Calculated properties

PBEsol ΔSCF on r²SCAN+rVV10 geometries run on dried amorphous SiO2, with strained, exposed Si and 1.4 free OH per nm², F atom (in C5HF6O2; bonded to C; one of 6 alike) of reacted hexafluoroacetylacetone (enol) (split into C5HF6O2 (on Si) and H (on O)), coverage 0.69 per nm² (remark: its lab check passed, but had no case like this; one small patch, and a learned potential made the glass; the surface is metastable, as it has a lower form; other products may be lower) finished: core-level F 1s binding energy (from the vacuum level of the adsorbate-free surface, calibrated to one measured line) = 693.72 eV
r²SCAN + harmonic transition-state theory run on scandium trialuminide in Pm3̄m, No. 221, interstitial F (Fᵢ) diffusion, under 1 bar of F2, as if the solution stayed dilute and no compound formed (remark: not checked against measurements; beyond the dilute limit, so only a formal value) finished: log10 of the permeability in atoms/(m s) (100 °C) = 38.5, log10 of the permeability in atoms/(m s) (400 °C) = 29.7, log10 of the permeability in atoms/(m s) (800 °C) = 25.6